Calculated properties

crystal  symmetry  functional  volume [Å³ per atom]
cubic Ru3ReTa4  Im-3m  GGA-PBE  16.1